Computed values

| formula | case | method | remark | quadrupole coupling C_Q of ¹⁷O [MHz] |
|---|---|---|---|---|
| low-density a-InGaZnO4 (ρ = 5.53 g/cm³) | O atom (bonded to 3 In and 1 Ga; 2.92 Å from the defect) at an O vacancy (charge 0; the missing O was bonded to 2 In and 1 Ga; nearest metals In at 1.5 Å, Ga at 1.7 Å, In at 2.5 Å, Zn at 3.2 Å and In at 3.5 Å) | LAK on r2SCAN geometries | such values missed their lab check; a learned potential made the glass | 3.82 |